Computed values

m-ZrO$_{2}$, substitutional silicon impurity at the zirconium site (Si$_{\mathrm{Zr}}$), in its lowest form at each charge; hybrid DFT (HSE06) (remark: not checked against measurements); lowest eigenvalue of the elastic dipole tensor in charge state 0 (positive for lattice expansion) -5.4 eV; middle principal value of the elastic dipole tensor P$_{ij}$ at q = 0 (positive = expands the crystal) 1.0 eV; largest principal value of the elastic dipole tensor in charge state 0 (positive for lattice expansion) 9.7 eV
monoclinic HfO2 in P21/c, Ca on Hf's site, in its lowest form at each charge; hybrid DFT (HSE06) (remark: not checked against measurements); lowest eigenvalue of the elastic dipole tensor in charge state -2, with the Fermi level at the VBM (positive for lattice expansion) 6.4 eV; P$_{2}$ (principal elastic dipole components ordered P$_{1}$ ≤ P$_{2}$ ≤ P$_{3}$, positive = expansive), q = -2, E$_{F}$ = E$_{VBM}$ 10.1 eV; P$_{max}$(q = -2, E$_{F}$ = E$_{VBM}$), largest eigenvalue of the elastic dipole tensor (positive = expansion) 18.0 eV
InGaZnO$_{4}$ in P2/m, #10, pair made of a substitutional nitrogen impurity at the oxygen site and gallium on the zinc site (N$_{\mathrm{O}}$–Ga$_{\mathrm{Zn}}$), with its cations ordered, in its lowest form at each charge; hybrid DFT (HSE06) (remark: the supercell may bias an open shell's anisotropy; not checked against measurements); lowest eigenvalue of the elastic dipole tensor in charge state +1, with the Fermi level at the VBM (positive for lattice expansion) -1.2 eV; P$_{2}$ (principal elastic dipole components ordered P$_{1}$ ≤ P$_{2}$ ≤ P$_{3}$, positive = expansive), q = +1, E$_{F}$ = E$_{VBM}$ -0.4 eV; P$_{max}$(q = +1, E$_{F}$ = E$_{VBM}$), largest eigenvalue of the elastic dipole tensor (positive = expansion) 6.6 eV
ZrSiO4 in I41/amd, vacancy of O next to a vacancy of Zr, in its lowest form at each charge; DFT (r2SCAN) (remark: not checked against measurements); lowest eigenvalue of the elastic dipole tensor in charge state 0 (positive for lattice expansion) -5.1 eV; middle principal value of the elastic dipole tensor P$_{ij}$ at q = 0 (positive = expands the crystal) 8.9 eV; largest principal value of the elastic dipole tensor in charge state 0 (positive for lattice expansion) 20.4 eV
wurtzite GaN in P6$_{3}$mc, #186, pair made of a hydrogen interstitial and a substitutional phosphorus impurity at the nitrogen site (H$_{\mathrm{i}}$–P$_{\mathrm{N}}$), in its lowest form at each charge; DFT (r2SCAN) (remark: not checked against measurements); lowest eigenvalue of the elastic dipole tensor in charge state -1, with the Fermi level at the VBM (positive for lattice expansion) 19.9 eV; P$_{2}$ (principal elastic dipole components ordered P$_{1}$ ≤ P$_{2}$ ≤ P$_{3}$, positive = expansive), q = -1, E$_{F}$ = E$_{VBM}$ 20.2 eV; P$_{max}$(q = -1, E$_{F}$ = E$_{VBM}$), largest eigenvalue of the elastic dipole tensor (positive = expansion) 26.9 eV
hexagonal La$_{2}$O$_{3}$ in P$\bar{3}$m1, #164, substitutional germanium impurity at the lanthanum site (Ge$_{\mathrm{La}}$), in its lowest form at each charge; DD-r2SCAN (remark: not checked against measurements); lowest eigenvalue of the elastic dipole tensor in charge state -3, with the Fermi level at the VBM (positive for lattice expansion) 4.8 eV; P$_{2}$ (principal elastic dipole components ordered P$_{1}$ ≤ P$_{2}$ ≤ P$_{3}$, positive = expansive), q = -3, E$_{F}$ = E$_{VBM}$ 19.5 eV; P$_{max}$(q = -3, E$_{F}$ = E$_{VBM}$), largest eigenvalue of the elastic dipole tensor (positive = expansion) 23.4 eV
HfSiO4 in I41/amd, Cu on Hf's site, in its lowest form at each charge; DFT (r2SCAN) (remark: not checked against measurements); lowest eigenvalue of the elastic dipole tensor in charge state -3, with the Fermi level at the VBM (positive for lattice expansion) 11.7 eV; P$_{2}$ (principal elastic dipole components ordered P$_{1}$ ≤ P$_{2}$ ≤ P$_{3}$, positive = expansive), q = -3, E$_{F}$ = E$_{VBM}$ 11.7 eV; P$_{max}$(q = -3, E$_{F}$ = E$_{VBM}$), largest eigenvalue of the elastic dipole tensor (positive = expansion) 19.7 eV
β-Si$_{3}$N$_{4}$, substitutional technetium impurity at the silicon site (Tc$_{\mathrm{Si}}$), in its lowest form at each charge; DD-r2SCAN (remark: the supercell may bias an open shell's anisotropy; not checked against measurements); lowest eigenvalue of the elastic dipole tensor in charge state +1, with the Fermi level at the VBM (positive for lattice expansion) 5.9 eV; P$_{2}$ (principal elastic dipole components ordered P$_{1}$ ≤ P$_{2}$ ≤ P$_{3}$, positive = expansive), q = +1, E$_{F}$ = E$_{VBM}$ 13.7 eV; P$_{max}$(q = +1, E$_{F}$ = E$_{VBM}$), largest eigenvalue of the elastic dipole tensor (positive = expansion) 14.2 eV
4H-SiC in P63mc, B on Si's site next to a vacancy of C, in its lowest form at each charge; hybrid DFT (HSE06) (remark: not checked against measurements); lowest eigenvalue of the elastic dipole tensor in charge state +1, with the Fermi level at the VBM (positive for lattice expansion) -14.3 eV; P$_{2}$ (principal elastic dipole components ordered P$_{1}$ ≤ P$_{2}$ ≤ P$_{3}$, positive = expansive), q = +1, E$_{F}$ = E$_{VBM}$ -14.3 eV; P$_{max}$(q = +1, E$_{F}$ = E$_{VBM}$), largest eigenvalue of the elastic dipole tensor (positive = expansion) -0.6 eV
HfZrO$_{4}$ in Pc, #7, pair made of a substitutional nitrogen impurity at the oxygen site and a substitutional fluorine impurity at the oxygen site (N$_{\mathrm{O}}$–F$_{\mathrm{O}}$), an ordered alloy, in its lowest form at each charge; DD-r2SCAN (remark: not checked against measurements); lowest eigenvalue of the elastic dipole tensor in charge state +2, with the Fermi level at the VBM (positive for lattice expansion) 4.2 eV; P$_{2}$ (principal elastic dipole components ordered P$_{1}$ ≤ P$_{2}$ ≤ P$_{3}$, positive = expansive), q = +2, E$_{F}$ = E$_{VBM}$ 7.9 eV; P$_{max}$(q = +2, E$_{F}$ = E$_{VBM}$), largest eigenvalue of the elastic dipole tensor (positive = expansion) 11.2 eV
quartz (SiO$_{2}$) in P3$_{2}$21, #154, pair made of a substitutional phosphorus impurity at the silicon site and a substitutional fluorine impurity at the oxygen site (P$_{\mathrm{Si}}$–F$_{\mathrm{O}}$), in its lowest form at each charge; DFT (r2SCAN) (remark: not checked against measurements); lowest eigenvalue of the elastic dipole tensor in charge state 0 (positive for lattice expansion) 0.3 eV; middle principal value of the elastic dipole tensor P$_{ij}$ at q = 0 (positive = expands the crystal) 4.3 eV; largest principal value of the elastic dipole tensor in charge state 0 (positive for lattice expansion) 8.7 eV
wurtzite AlN, pair made of a hydrogen interstitial and a substitutional carbon impurity at the nitrogen site (H$_{\mathrm{i}}$–C$_{\mathrm{N}}$), in its lowest form at each charge; hybrid DFT (HSE06) (remark: the pair may not be bound; not checked against measurements); lowest eigenvalue of the elastic dipole tensor in charge state -2, with the Fermi level at the VBM (positive for lattice expansion) 1.9 eV; P$_{2}$ (principal elastic dipole components ordered P$_{1}$ ≤ P$_{2}$ ≤ P$_{3}$, positive = expansive), q = -2, E$_{F}$ = E$_{VBM}$ 17.3 eV; P$_{max}$(q = -2, E$_{F}$ = E$_{VBM}$), largest eigenvalue of the elastic dipole tensor (positive = expansion) 17.7 eV
zinc blende SiGe, boron interstitial (B$_{\mathrm{i}}$), an ordered alloy, in the lowest form on its migration path; DFT-PBEsol (remark: a rival form or path lies close; not checked against measurements); lowest eigenvalue of the elastic dipole tensor in charge state +1, with the Fermi level at the VBM (positive for lattice expansion) 1.4 eV; P$_{2}$ (principal elastic dipole components ordered P$_{1}$ ≤ P$_{2}$ ≤ P$_{3}$, positive = expansive), q = +1, E$_{F}$ = E$_{VBM}$ 7.2 eV; P$_{max}$(q = +1, E$_{F}$ = E$_{VBM}$), largest eigenvalue of the elastic dipole tensor (positive = expansion) 13.8 eV
diamond (C), pair made of a hydrogen interstitial and a carbon interstitial (H$_{\mathrm{i}}$–C$_{\mathrm{i}}$), in its lowest form at each charge; DD-r2SCAN; lowest eigenvalue of the elastic dipole tensor in charge state -1, with the Fermi level at the VBM (positive for lattice expansion) 19.5 eV; P$_{2}$ (principal elastic dipole components ordered P$_{1}$ ≤ P$_{2}$ ≤ P$_{3}$, positive = expansive), q = -1, E$_{F}$ = E$_{VBM}$ 22.1 eV; P$_{max}$(q = -1, E$_{F}$ = E$_{VBM}$), largest eigenvalue of the elastic dipole tensor (positive = expansion) 72.9 eV
diamond cubic Si in Fd-3m, Al on Si's site next to interstitial Fe, in its lowest form at each charge; DFT (r2SCAN); lowest eigenvalue of the elastic dipole tensor in charge state 0 (positive for lattice expansion) 3.4 eV; middle principal value of the elastic dipole tensor P$_{ij}$ at q = 0 (positive = expands the crystal) 4.0 eV; largest principal value of the elastic dipole tensor in charge state 0 (positive for lattice expansion) 6.1 eV
alpha-Ti, substitutional gallium (Ga$_{\mathrm{Ti}}$); DFT-PBEsol (remark: this method missed its lab check); lowest principal value of the force dipole tensor (positive when it dilates the crystal) -2.9 eV; intermediate principal elastic dipole component (sign convention: positive = expansive) -2.9 eV; largest principal value of the elastic dipole tensor (positive for lattice expansion) -1.9 eV
beta-Ga$_{2}$O$_{3}$, pair made of a substitutional silicon impurity at the gallium site and a substitutional nitrogen impurity at the oxygen site (Si$_{\mathrm{Ga}}$–N$_{\mathrm{O}}$), in its lowest form at each charge; hybrid DFT (HSE06) (remark: the pair may not be bound; the supercell may bias an open shell's anisotropy; not checked against measurements); lowest eigenvalue of the elastic dipole tensor in charge state +1, with the Fermi level at the VBM (positive for lattice expansion) -6.4 eV; P$_{2}$ (principal elastic dipole components ordered P$_{1}$ ≤ P$_{2}$ ≤ P$_{3}$, positive = expansive), q = +1, E$_{F}$ = E$_{VBM}$ -1.8 eV; P$_{max}$(q = +1, E$_{F}$ = E$_{VBM}$), largest eigenvalue of the elastic dipole tensor (positive = expansion) -1.4 eV
alpha-BeO, substitutional lithium impurity at the beryllium site (Li$_{\mathrm{Be}}$), in its lowest form at each charge; HSEsol (remark: not checked against measurements); lowest eigenvalue of the elastic dipole tensor in charge state +1, with the Fermi level at the VBM (positive for lattice expansion) 5.5 eV; P$_{2}$ (principal elastic dipole components ordered P$_{1}$ ≤ P$_{2}$ ≤ P$_{3}$, positive = expansive), q = +1, E$_{F}$ = E$_{VBM}$ 10.1 eV; P$_{max}$(q = +1, E$_{F}$ = E$_{VBM}$), largest eigenvalue of the elastic dipole tensor (positive = expansion) 11.5 eV
α-Al2O3 in R-3c, F on O's site, in its lowest form at each charge; hybrid DFT (HSE06) (remark: not checked against measurements); lowest eigenvalue of the elastic dipole tensor in charge state -1, with the Fermi level at the VBM (positive for lattice expansion) 3.1 eV; P$_{2}$ (principal elastic dipole components ordered P$_{1}$ ≤ P$_{2}$ ≤ P$_{3}$, positive = expansive), q = -1, E$_{F}$ = E$_{VBM}$ 12.4 eV; P$_{max}$(q = -1, E$_{F}$ = E$_{VBM}$), largest eigenvalue of the elastic dipole tensor (positive = expansion) 22.1 eV
face-centered cubic Rh, tin-vacancy complex (V$_{\mathrm{Rh}}$–Sn$_{\mathrm{Rh}}$), in the lowest form on its migration path; DFT (r2SCAN) (remark: the same calculation in PBEsol missed its lab check); lowest principal value of the force dipole tensor (positive when it dilates the crystal) -1.0 eV; intermediate principal elastic dipole component (sign convention: positive = expansive) 1.4 eV; largest principal value of the elastic dipole tensor (positive for lattice expansion) 2.1 eV
zinc blende GaAs in F$\bar{4}$3m, #216, pair made of a gallium monovacancy and a substitutional aluminum impurity at the gallium site (V$_{\mathrm{Ga}}$–Al$_{\mathrm{Ga}}$), in the lowest form on its migration path; hybrid DFT (HSE06) (remark: a rival form or path lies close; the same calculation in r2SCAN missed its lab check); lowest eigenvalue of the elastic dipole tensor in charge state -3, with the Fermi level at the VBM (positive for lattice expansion) -6.3 eV; P$_{2}$ (principal elastic dipole components ordered P$_{1}$ ≤ P$_{2}$ ≤ P$_{3}$, positive = expansive), q = -3, E$_{F}$ = E$_{VBM}$ -6.1 eV; P$_{max}$(q = -3, E$_{F}$ = E$_{VBM}$), largest eigenvalue of the elastic dipole tensor (positive = expansion) -6.0 eV
B31 NiSi, fluorine interstitial (F$_{\mathrm{i}}$), in the lowest form on its migration path; DFT-PBEsol (remark: a rival form or path lies close; not checked against measurements); lowest principal value of the force dipole tensor (positive when it dilates the crystal) 12.8 eV; intermediate principal elastic dipole component (sign convention: positive = expansive) 17.7 eV; largest principal value of the elastic dipole tensor (positive for lattice expansion) 22.6 eV
diamond-cubic Ge in Fd$\bar{3}$m, #227, substitutional oxygen (O$_{\mathrm{Ge}}$), in its lowest form at each charge; DFT (r2SCAN); lowest eigenvalue of the elastic dipole tensor in charge state -1, with the Fermi level at the VBM (positive for lattice expansion) -12.2 eV; P$_{2}$ (principal elastic dipole components ordered P$_{1}$ ≤ P$_{2}$ ≤ P$_{3}$, positive = expansive), q = -1, E$_{F}$ = E$_{VBM}$ -5.0 eV; P$_{max}$(q = -1, E$_{F}$ = E$_{VBM}$), largest eigenvalue of the elastic dipole tensor (positive = expansion) 2.9 eV
rutile GeO$_{2}$ in P4$_{2}$/mnm, #136, substitutional fluorine impurity at the oxygen site (F$_{\mathrm{O}}$), in its lowest form at each charge; DFT (r2SCAN) (remark: not checked against measurements); lowest eigenvalue of the elastic dipole tensor in charge state +1, with the Fermi level at the VBM (positive for lattice expansion) -4.2 eV; P$_{2}$ (principal elastic dipole components ordered P$_{1}$ ≤ P$_{2}$ ≤ P$_{3}$, positive = expansive), q = +1, E$_{F}$ = E$_{VBM}$ 2.8 eV; P$_{max}$(q = +1, E$_{F}$ = E$_{VBM}$), largest eigenvalue of the elastic dipole tensor (positive = expansion) 9.4 eV
δ-TiN, substitutional gold impurity at the titanium site (Au$_{\mathrm{Ti}}$); DFT-PBEsol (remark: not checked against measurements); lowest principal value of the force dipole tensor (positive when it dilates the crystal) 13.9 eV; intermediate principal elastic dipole component (sign convention: positive = expansive) 13.9 eV; largest principal value of the elastic dipole tensor (positive for lattice expansion) 14.8 eV
hexagonal close-packed Ru, magnesium-vacancy complex (V$_{\mathrm{Ru}}$–Mg$_{\mathrm{Ru}}$), in the lowest form on its migration path; DFT-PBEsol (remark: a rival form or path lies close; this method missed its lab check); lowest principal value of the force dipole tensor (positive when it dilates the crystal) -5.0 eV; intermediate principal elastic dipole component (sign convention: positive = expansive) -3.8 eV; largest principal value of the elastic dipole tensor (positive for lattice expansion) 0.3 eV
C16 CuAl$_{2}$, substitutional niobium impurity at the aluminum site (Nb$_{\mathrm{Al}}$); DFT (r2SCAN) (remark: not checked against measurements); lowest principal value of the force dipole tensor (positive when it dilates the crystal) -1.7 eV; intermediate principal elastic dipole component (sign convention: positive = expansive) 0.7 eV; largest principal value of the elastic dipole tensor (positive for lattice expansion) 5.0 eV
cubic GaP, phosphorus–gallium divacancy (V$_{\mathrm{P}}$–V$_{\mathrm{Ga}}$), in its lowest form at each charge; DFT (r2SCAN) (remark: not checked against measurements); lowest eigenvalue of the elastic dipole tensor in charge state -2, with the Fermi level at the VBM (positive for lattice expansion) -17.6 eV; P$_{2}$ (principal elastic dipole components ordered P$_{1}$ ≤ P$_{2}$ ≤ P$_{3}$, positive = expansive), q = -2, E$_{F}$ = E$_{VBM}$ -9.1 eV; P$_{max}$(q = -2, E$_{F}$ = E$_{VBM}$), largest eigenvalue of the elastic dipole tensor (positive = expansion) -8.9 eV
cubic BAs, boron–arsenic divacancy (V$_{\mathrm{B}}$–V$_{\mathrm{As}}$), in its lowest form at each charge; hybrid DFT (HSE06) (remark: not checked against measurements); lowest eigenvalue of the elastic dipole tensor in charge state 0 (positive for lattice expansion) -8.3 eV; middle principal value of the elastic dipole tensor P$_{ij}$ at q = 0 (positive = expands the crystal) -8.3 eV; largest principal value of the elastic dipole tensor in charge state 0 (positive for lattice expansion) 1.9 eV
anatase TiO2 in I41/amd, Fe on Ti's site, in its lowest form at each charge; DFT (r2SCAN) (remark: the supercell may bias an open shell's anisotropy; not checked against measurements); lowest eigenvalue of the elastic dipole tensor in charge state -1, with the Fermi level at the VBM (positive for lattice expansion) 0.6 eV; P$_{2}$ (principal elastic dipole components ordered P$_{1}$ ≤ P$_{2}$ ≤ P$_{3}$, positive = expansive), q = -1, E$_{F}$ = E$_{VBM}$ 3.1 eV; P$_{max}$(q = -1, E$_{F}$ = E$_{VBM}$), largest eigenvalue of the elastic dipole tensor (positive = expansion) 3.1 eV